Calculated properties

Q: What does r²SCAN give for Mn at the Σ11 symmetric tilt grain boundary of bcc Mo with boundary plane (332) and tilt axis [1-10] (one solute atom per 0.93 nm²) (remark: only its sign was checked against measurements)?
A: The Rice-Wang change in work of separation per solute atom, solute at its most stable site on either fracture surface (negative if embrittling) is -0.45 eV and the change in work of separation per unit area (solute at its most stable site on either fracture surface) is -0.08 J m⁻².

Q: What does r²SCAN give for Bi impurity at the fcc-Cu Σ13(320)[001] STGB (one solute atom per 0.69 nm²) (remark: only its sign was checked against measurements)?
A: The Rice-Wang change in work of separation per solute atom, solute at its most stable site on either fracture surface (negative if embrittling) is -1.82 eV and the change in work of separation per unit area (solute at its most stable site on either fracture surface) is -0.42 J m⁻².

Q: What does RPBE give for Ag solute at the (20-21)[1-210] symmetrical tilt grain boundary in hcp Ru (one solute atom per 0.72 nm²) (remark: only its sign in r2SCAN was checked against measurements)?
A: The Rice-Wang change in work of separation per solute atom, solute at its most stable site on either fracture surface (negative if embrittling) is -1.34 eV.